- Rb2NaAgTiSe4 [C222]: AM05 energy of formation -1.13 eV per atom
- O8 Sb1 V1 Y2 [#119]: r²SCAN+D3(BJ)-ATM (remark: doubtful: it includes the strain energy of another functional's geometry) energy of formation -2.89 eV per atom
- B1 Ni2 Rh4 Ti2 [#139]: DFT (r2SCAN) energy of formation -0.66 eV per atom
- Ge1 V5 [#65]: DFT-LDA (remark: doubtful: it includes the strain energy of another functional's geometry) energy of formation -0.17 eV per atom
- S2 Sc3 [#166]: BEEF-vdW energy of formation -1.52 eV per atom
- Al1 Ni1 P1 [#216]: DFT-LDA energy of formation -0.62 eV per atom
- TiMoSb [I4mm]: r²SCAN+SOC energy of formation -0.18 eV per atom
- ordered Mg<sub>0.25</sub>Hg<sub>0.5</sub>Zn<sub>0.25</sub>S [#160]: PET-OMAD-S (machine-learned potential) energy of formation -0.63 eV per atom
- Mo2GaC MAX phase [P63/mmc]: PET-OMAD-S (machine-learned potential) energy of formation -0.19 eV per atom
- silicon mononitride [#58]: PET-OMat-S (machine-learned potential) energy of formation -0.89 eV per atom
- Na2BaPtO4 [I-4m2]: DFT (PBEsol) energy of formation -1.48 eV per atom
- Ag5 Pd1 [#155]: SevenNet-l3i5 (machine-learned potential) energy of formation -0.03 eV per atom
- Bi1 Ir2 P2 Sb1 [#4]: BEEF-vdW energy of formation -0.40 eV per atom
- TaNb3PN3 [Cm]: DFT (r2SCAN) energy of formation -1.06 eV per atom
- Ca1 Cd2 Sb2 [#164]: DFT (PBEsol) energy of formation -0.45 eV per atom
- Ca1 Ga3 Ru2 [#191]: DFT (PBEsol) energy of formation -0.34 eV per atom
- As1 Ca2 Hg1 N1 [#123]: DFT (r2SCAN) energy of formation -0.74 eV per atom
- Ag1 Al1 Sc1 [#38]: DFT (r2SCAN) (remark: doubtful: the cell's symmetry or starting geometry may have kept it from a lower structure) energy of formation -0.40 eV per atom
- Mg1 S3 Zn2 [#44]: DFT (PBEsol) energy of formation -1.02 eV per atom
- La2AgAu [R3m]: hybrid DFT (HSE06) energy of formation -0.36 eV per atom
- C1 Mo1 N1 Ta1 [#31]: mBEEF (remark: doubtful: it includes the strain energy of another functional's geometry) energy of formation -0.41 eV per atom
- Se6 Ta1 Zr2 [#164]: r²SCAN+D3(BJ) energy of formation -1.32 eV per atom
- MgCdO2 [R3m]: DFT (r2SCAN) energy of formation -1.96 eV per atom
- Mg5Co [P4/mmm]: hybrid DFT (HSE06) energy of formation 0.16 eV per atom